DFT results

| Formula | Symmetry | Functional | Birefringence | Refractive index |
|---|---|---|---|---|
| CsLiHf<sub>2</sub>S<sub>5</sub> | #12 | r2SCAN, of the electrons alone, at long wavelengths | 0.481 | 2.338 |